monoclinic BaLa₅P₆ (C2/m) | r2SCAN+rVV10 | absorption cross section per particle volume (C_abs/V) for a small sphere immersed in water, 400 to 700 nm 12 μm²/μm³ | absorption cross section per particle volume (C_abs/V) for a small sphere immersed in water, 700 to 1350 nm 7.9 μm²/μm³